Crystal, Symmetry, Case, Theory, Surface energy [J/m²]
hafnium tin oxide HfSnO4, "P2/c, no. 13", (111) surface, DFT (r2SCAN), 1.47
scandium hafnium aluminum silicide ScHfAlSi2, "Imm2, no. 44", (121) surface, DFT (r2SCAN), 1.49